With MACE-MPA-0 (machine-learned potential), we obtain for a neutral mercury vacancy (site 6 of 6) in Hg6SSe2Te3 (No. 156) (36-atom supercell, referenced to the pure elements) an E_form of 0.9 eV.
Calculations on Ta2Ga3 (No. 83) with DFT-PBEsol yield an electronic density of states near the Fermi level (within about 0.2 eV) of 0.476 states/eV per atom, a shear modulus (VRH average) of 55.42 GPa, a Young's modulus E in the Hill approximation of 149.1 GPa, an elastic stiffness coefficient c11 of 232.2 GPa, an elastic stiffness coefficient c12 of 99.58 GPa and an elastic stiffness coefficient c13 of 144.6 GPa.
Calculations on lanthanum incorporated on the barium sublattice (site 1 of 2) in hexagonal perovskite NaBa3Ru2O9 (site fraction 1/6) with DFT-PBE (remark: not the ground state) yield a total spin moment ms of the cell of 7 μ_B and a maximum local spin moment of 0.955 μ_B.
With DFT-PBE, we obtain for antimony incorporated on the germanium sublattice (next to 4 Si) in ordered Si0.5Ge0.5 (No. 156) (site fraction 1/16) a cell parameter a of 3.995 Å, a cell parameter along the c axis of 12.99 Å, an avg. dopant–NN distance (4 neighbors) of 2.601 Å and a lattice volume change on a per-atom basis of 1.786 %.
Calculations on the (010) surface of Ga2AlPAs2 (Imm2) (18.0 Å film) with HSE06@PBE yield a theoretical energy gap of 1.6 eV.
Calculations on Zr2VN3 (No. 164) with DFT-PBEsol yield an electronic density of states near the Fermi level (within about 0.4 eV) of 0.542 states/eV per atom, a spin polarization near EF of 9.94 % and a maximum local spin moment of 0.351 μ_B.
With DFT-PBEsol, we obtain for Hf2TiVO8 (No. 8) a maximum local spin moment of 0.947 μ_B.
Calculations on LaYNb2O8 (No. 5) with DFT (r2SCAN) yield a theoretical energy gap of 4.2 eV.
With DFT-PBEsol, we obtain for the (001) surface of Ba2BiSb2 (Immm) (10.0 Å film) an electronic density of states near the Fermi level (within about 0.2 eV) of 0.514 states/eV per atom.
With rVV10, we obtain for a neutral selenium vacancy (site 1 of 4) in ordered In0.75Ga0.25Se (No. 8) (32-atom supercell at +1% (10-10) epitaxial strain) an average nearest-neighbor outward relaxation at the defect site of 0.272 Å and a largest host-atom relaxation distance of 0.679 Å.
With SevenNet-0 (machine-learned potential), we obtain for PtNiSi2 (No. 31) a formation enthalpy of -0.6 eV/atom.
In the lab, TiO2 (rutile, P42/mnm) shows a mean surface energy of 2.2 J/m² (surface enthalpy). With DFT-PBEsol, we obtain for TiO2-II(100) (No. 60) (slab thickness = 6.8 Å) a surface energy of 1.3 J/m².
Calculations on neutral antisite titanium on the hafnium sublattice in ordered Hf0.5Ti0.5Si2 (No. 38) (30-atom supercell, referenced to the pure elements) with PET-MAD-S 1.6 (machine-learned potential) yield an E_form of 0.1 eV.
With hybrid DFT (HSE06), we obtain for an atomically thin sheet of ordered Sn0.5Ge0.5S0.5Se1.5 (No. 6) (2 ML) (remark: doubtful) an electron affinity (EA) of 5.3 eV.
Calculations on ordered Ta0.5Nb0.5As0.5P0.5(010) (No. 44) (slab thickness = 6.8 Å) with DFT-PBE yield a surface energy of 2.4 J/m².
With PBE+D3(BJ), we obtain for Rb2SnO2 (No. 19) a theoretical largest gap near EF of 2.222 eV and a theoretical HOMO-LUMO energy gap ΔEHL of 2.222 eV.
When SnS2 (P-3m1) is measured, the electron affinity is 4.16 eV (single crystal, 300 K, slight surface contamination, possible band bending, XPS and IPES). With PBE+D3(BJ), we obtain for an atomically thin sheet of 4H-SnS2 (No. 186) (5 ML) (remark: doubtful) an electron affinity (EA) of 5.3 eV.
Calculations on ordered Si0.125Ge0.875 (No. 8) with DFT (r2SCAN) yield a calculated density of 4.969 g/cc, an average nearest-neighbor distance of 2.427 Å, a cell parameter a of 14.82 Å, a unit-cell parameter b of 3.971 Å, a cell parameter along the c axis of 6.878 Å and an interaxial angle β in the conventional cell of 117.6 °.
Calculations on oxygen incorporated on the nitrogen sublattice (site 1 of 3) in ordered Hf0.6Ti0.4N (No. 12) (site fraction 1/15) with DFT-PBE yield a cell parameter a of 10.42 Å, a unit-cell parameter b of 3.153 Å, a cell parameter along the c axis of 7.701 Å, an avg. dopant–NN distance (6 neighbors) of 2.308 Å and a lattice volume change on a per-atom basis of 0.205 %.
Calculations on ordered Hf0.5Ti0.5C(110) (No. 123) (slab thickness = 8.9 Å) with DFT-PBE yield a WF of 4.1 eV.
When undoped MgO (Fm-3m) is measured, the band gap is 7.8 eV (direct). With HSE06@PBE, we obtain for a neutral oxygen vacancy in MgO (supercell size: 32 atoms) a theoretical largest gap near EF of 4.121 eV and a theoretical HOMO-LUMO energy gap ΔEHL of 4.121 eV.
Calculations on Y2TaNbO8 (C2) with DFT (r2SCAN) yield a theoretical largest gap near EF of 4.134 eV and a theoretical HOMO-LUMO energy gap ΔEHL of 4.134 eV.
Calculations on In3Ga3Se2Te4 (No. 8) with PBE+D3(BJ) yield an average electron effective mass of 0.20 m_e.
With vdW-DF-C09, we obtain for Hf4Zr2CN5 (No. 8) (remark: doubtful: it includes the strain energy of another functional's geometry) an excess enthalpy over a mechanical mixture of C2/m Hf2ZrN3 and C2/m Hf2ZrC3 of -26.98 meV/atom.